When the gas-phase EI fragmentation pathway SnFCl<sub>2</sub> + e⁻ → SnCl<sub>2</sub> + F⁺ + 2e⁻ is calculated with B2GP-PLYP-D3(BJ)//ωB97X-D3(BJ) (remark: not checked against measurements), the thermochemical threshold at 0 K is 20.14 eV.
We ran a collision-limit estimate on r2SCAN-D4//PBE0-D3(BJ) on the gas-phase reaction RhCp(CO)(SMe2) → RhCp(CO) + Me2S (remark: not checked against measurements; the program warned about an electronic state; a ground state's spin is unsure) and found that its common logarithm of an upper bound on the high-pressure-limit rate constant in s⁻¹ at 200 °C is -0.9, its common logarithm of an upper bound on the high-pressure-limit rate constant in s⁻¹ at 300 °C is 2.6 and its common logarithm of an upper bound on the high-pressure-limit rate constant in s⁻¹ at 400 °C is 5.0.
We ran LAK on r2SCAN geometries on P63mc GaN containing 2.7×10²¹ cm⁻³ of Zn_Ga substitutional defects (6.25% of Ga sites) (non-SOC calculation, ordered array of neutral impurities, host at its undoped r2SCAN lattice constants) (remark: not checked against measurements; one dopant per cell can't show mixed charge states) and found that its number of free holes per dopant atom is 1.
When an Ag interstitial defect in α-quartz silica (P3<sub>2</sub>21) (energetically preferred configuration in each charge state) is calculated with HSE06 (remark: the supercell may bias an open shell's anisotropy; not checked against measurements), the lowest eigenvalue of the elastic dipole tensor in charge state +2, with the Fermi level at the VBM (positive for lattice expansion) is -0.5 eV, the intermediate principal value of the elastic dipole tensor (positive = expansive) for charge state +2, Fermi level at the VBM is -0.4 eV and the P<sub>1</sub> in the +2 charge state for E<sub>F</sub> = E<sub>v</sub> (elastic dipole principal values ordered P<sub>1</sub> ≥ P<sub>2</sub> ≥ P<sub>3</sub>, positive for dilatation of the crystal) is 5.2 eV.
We ran PBEsol on polar orthorhombic (Pca21) HfO2 with N on 3.12% of the anion sites and compensating vacancies on 1.56% of the O sites ((111) film at +2% biaxial strain, Hf32O61N2 cell, single domain, axis 1 the long one and 3 along the polarization as counted from fluorite) (remark: not checked against measurements) and found that its elastic stiffness constant C<sub>44</sub> is 80 GPa, its elastic stiffness constant C<sub>55</sub> is 68 GPa and its elastic stiffness constant C<sub>66</sub> is 107 GPa.
We ran r2SCAN on r2SCAN+rVV10 geometries on intact adsorbed HfCp(NMe2)3 on bare m-HfO<sub>2</sub>(-111) surface (surface coverage 0.76 nm⁻²) and found that its adsorption-induced vacuum level shift ΔE<sub>vac</sub> (relative to the surface without adsorbate) is -0.65 eV.
When the perovskite polymorph of SrSnO<sub>3</sub> (film orientation (111), biaxial strain 0%, space group Pnma (No. 62)) is calculated with r2SCAN+rVV10 (remark: not checked against measurements), the effective coordination number (ECoN) of Sn is 6, the maximum tin offset with respect to its site in the ideal structure is 0.00 Å and the maximum oxygen offset with respect to its site in the ideal structure is 0.40 Å.
When the etch step HBr(g) → Br (on 1 Sn) + H (on 1 O) (HBr splitting its H-Br bond, starting over Sn and O) on clean rutile SnO<sub>2</sub>(110) surface (1.29 nm² surface cell) is calculated with r2SCAN+rVV10 (remark: not checked against measurements; sensitive to the slab's thickness), the energy of the product state with respect to the non-interacting reactants is -2.62 eV.
When the gas-phase reaction Al(N(CH3)2)2(iPr-amd) → AlH(N(CH3)2)(iPr-amd) + CH3NCH2 (iPr-amd: N,N'-diisopropylacetamidinate) is calculated with transition-state theory on PBE0-D3(BJ) with Lindemann falloff (remark: the same calculation in ωB97M-V missed its lab check on main-group rates), the log10 of the rate constant in s⁻¹ at 300 °C in 100 Pa of N<sub>2</sub> is -7.0.
We ran HSE06 on r2SCAN geometries on an In atom (bonded to 5 O; 3.33 Å from the defect) at an O vacancy holding one H (charge -1; as H on metal; the missing O was bonded to 3 In; nearest metals In at 2.0 Å, In at 2.0 Å, In at 2.2 Å, In at 3.3 Å and In at 3.8 Å) in amorphous InZnO_x (In/Zn = 2/1) (remark: such values missed their lab check, which had only other elements; a learned potential made the glass; the structure isn't a minimum in HSE06; it may ionize in a larger cell; metals trap two of the electrons, and in HSE06 such forms are almost never as stable as charge +1; includes a lasting rearrangement of the glass) and found that its C_Q(¹¹⁵In) is -142 MHz.
When the reaction MoF6 → MoF6* (between the inhibitors) at a full inhibitor layer of aniline (bound by aniline → C6H6N* + ½ H2; 4.5 per nm²) on clean TiN(100) surface (1.78 nm² supercell) is calculated with r2SCAN+rVV10 (remark: not checked against measurements), the ΔE, separated reactants → adsorbed products is -2.29 eV.
When a pair of neutral Mn and Xe atoms in vacuum (lowest state identified, spin-unrestricted SCF) is calculated with scalar-relativistic r2SCAN, the mean-square total spin ⟨S²⟩ at a distance of 3.5 Å is 8.78 and the mean-square total spin ⟨S²⟩ at a distance of 3.75 Å is 8.78.